First-principles data

the study of adsorption in HSE06 (starting from r²SCAN+rVV10's structures) run on AlGaCu2Te4 (space group I-4), (100) face finished: hydrogen adsorption energy calculated with the HSE06 hybrid functional = -0.49 eV